Calculated properties

SnSb$_{2}$S$_{2}$Te$_{2}$ (space group R3m) by LDA → bulk modulus 45 GPa
Si$_{3}$GeS$_{4}$Se$_{4}$ (space group P1) by PET-OMAD-S+D3(BJ) (machine-learned potential) → bulk modulus 21 GPa
Cu$_{2}$MgSiSe$_{2}$Te$_{2}$ (space group C2) by PET-OMat-S (machine-learned potential) → bulk modulus 53 GPa
IrPTe (space group P2$_{1}$3) by LDA → bulk modulus 189 GPa
VZn$_{3}$ (space group Pm-3m) by PET-OMAD-S (machine-learned potential) → bulk modulus 132 GPa
SrMgPt$_{2}$Ga$_{4}$ (space group Amm2) by PBEsol → bulk modulus 80 GPa
Ba2ZnAl (space group R3m) by PBEsol → bulk modulus 14 GPa
Ru$_{3}$IrNi$_{2}$ (space group P3m1) by PBEsol → bulk modulus 304 GPa
Sc$_{2}$S$_{2}$Te (space group P-3m1) by PET-OMat-S (machine-learned potential) → bulk modulus 66 GPa
BeCu2SiTe4 (space group I-4) by PBEsol → bulk modulus 62 GPa
Mg$_{2}$LaTaSe$_{6}$ (space group R-3) by PET-OMat-S (machine-learned potential) → bulk modulus 50 GPa
Cd$_{4}$ZnSeTe$_{4}$ (space group I-4m2) by Stillinger-Weber (force field) → bulk modulus 47 GPa
PdNiSi$_{4}$ (space group R-3m) by PBEsol → bulk modulus 149 GPa
WNi$_{2}$ (space group Immm) by r²SCAN → bulk modulus 274 GPa
Ta$_{2}$WV$_{2}$C$_{5}$ (space group P3m1) by PET-OMat-S (machine-learned potential) → bulk modulus 305 GPa
Ca$_{3}$ZnO$_{4}$ (space group Pm) by PBEsol → bulk modulus 94 GPa
WNbSi (space group Pmmn) by PET-MAD-S 1.6 (machine-learned potential) (remark: doubtful: it relaxed to a cell whose proportions differ from the given one's by over 8%) → bulk modulus 219 GPa
CaZrTiPt$_{2}$ (space group I-4m2) by HSE06 → bulk modulus 118 GPa
Ag$_{2}$HgGeTe$_{3}$S (space group Cm) by MACE-MPA-0 (machine-learned potential) → bulk modulus 33 GPa
HfAlSi (space group Fdd2) by PET-OMAD-S (machine-learned potential) → bulk modulus 119 GPa
Ca$_{2}$Au$_{3}$Ga (space group Pmm2) by PET-OMAD-S (machine-learned potential) → bulk modulus 62 GPa
CaAu$_{3}$Si (space group I4mm) by PBEsol → bulk modulus 100 GPa
Hg6S3Se2Te (space group P3m1) by MACE-MPA-0 (machine-learned potential) → bulk modulus 41 GPa
BaS$_{2}$O$_{6}$ (space group R3) by rVV10 → bulk modulus 7 GPa
Hg$_{2}$Ge$_{2}$P$_{3}$Bi (space group C2) by PBEsol → bulk modulus 61 GPa
LiAlTe$_{2}$O$_{8}$ (space group C2/m) by SevenNet-0+D3(BJ) (machine-learned potential) → bulk modulus 48 GPa
Fr2Se2S (space group Cmc21) by PBEsol → bulk modulus 11 GPa
Pt$_{5}$Al (space group Cmmm) by PBEsol → bulk modulus 263 GPa
CaZrP$_{2}$O$_{8}$ (space group C2/m) by PBEsol → bulk modulus 67 GPa
ZrVCu$_{2}$Ge$_{4}$ (space group P4mm) by PBEsol → bulk modulus 138 GPa
Ca$_{2}$AuPd (space group P4/mmm) by HSE06 → bulk modulus 52 GPa
La$_{2}$Cr$_{4}$Si$_{3}$GeC$_{2}$ (space group I4mm) by PBEsol → bulk modulus 160 GPa